An In atom (neighbours O at 2.00, 2.05 and 2.15 Å; nearest metal Zn at 3.01 Å; 1.62 Å from the defect) with the most spin in its sphere at an O vacancy (charge +1; the missing O was bonded to 1 In and 3 Zn; nearest metals In at 1.6 Å, Zn at 1.9 Å, Zn at 2.3 Å, Zn at 2.4 Å and Ga at 3.6 Å) in amorphous InGaZnO4 (cooled at 270 K/ps) was studied in r²SCAN (remark: a learned potential made the glass; this form is never the stable one in HSE06), where its s contribution to the local spin moment in the PAW sphere equals 0.069 electrons, its np↑ − np↓ within the atomic PAW sphere equals 0.073 electrons and its d-orbital spin population in the atom's PAW sphere equals 0.009 electrons.